Simulation summary

crystal, space group, method, lowest optical phonon at the zone centre (negative if imaginary) [cm⁻¹]
KY2NbO6, #146, MACE-MPA-0 (machine-learned potential), 88.21